First-principles data

DFT-PBEsol run on La4GePTe2 in P2/m, selenium replacing phosphorus (Se_P), 1 in 4 finished: substitution energy = -0.95 eV